DFT results

hydroxylated α-Al2O3(0001), with 15.3 bridging OH per nm², loss peak (mostly the O-H stretch of hydrogen-bonded OH bonded to two Al) in the infrared difference spectrum (after less before, reacting groups only, field normal to the surface, 20 cm-1 line width) of the step O-H* + (O)2MoF4* → (O)3MoF3* + HF (earlier: MoF6 binds at O-H and loses F as HF, then the grafted group loses F as HF to another O-H), 1.4 nm² cell by r2SCAN+rVV10 (remark: not checked against measurements; the product may have lower forms) => infrared intensity lost (per cell, as that of one line of the same height) 49 km/mol
(0001) surface of β-Si3N4 bearing 6.0 NH2 and 6.0 NH per square nanometer, loss peak (mostly the symmetric C-H stretch of CH3 bonded to N) in the infrared difference spectrum (after less before, reacting groups only, field normal to the surface, 20 cm-1 line width) of the step N-Hf(NH2)(NEtMe)2* + NH3 → N-Hf(NH2)2(NEtMe)* + HNEtMe (earlier: Hf(NEtMe)4 binds at N-H and loses NEtMe as HNEtMe, then NH3 replaces the grafted group's NEtMe with NH2, releasing HNEtMe), 1.5 nm² surface cell by r2SCAN+rVV10 (remark: not checked against measurements; the product may have lower forms) => infrared intensity lost (per cell, as that of one line of the same height) 100 km/mol
bare Ru(0001), loss peak (mostly the antisymmetric deformation of CH3 bonded to N) in the infrared difference spectrum (after less before, reacting groups only, field normal to the surface, 20 cm-1 line width) of the step NMe2* → MeN=CH2* + H* (earlier: NMe2 is adsorbed alone), 1.0 nm² cell by r2SCAN+rVV10 (remark: not checked against measurements; the product may have lower forms) => infrared intensity lost (per cell, as that of one line of the same height) 4.2 km/mol
α-cristobalite SiO2(101) with 4.9 single silanols per nm², loss peak (mostly the O-H stretch of hydrogen-bonded OH bonded to La and Si; the higher in wavenumber of 2 such) in the infrared difference spectrum (after less before, reacting groups only, field normal to the surface, 20 cm-1 line width) of the step La-O-H* + Hf(NMe2)4 → La-O-Hf(NMe2)3* + HNMe2 (earlier: LaCp3 binds at O-H and loses Cp as CpH, then H2O replaces the grafted group's Cp with OH, releasing CpH (twice)), 1.6 nm² cell by r2SCAN+rVV10 (remark: not checked against measurements; other bonds also changed, which the equation doesn't show; the product may have lower forms) => infrared intensity lost (per cell, as that of one line of the same height) 380 km/mol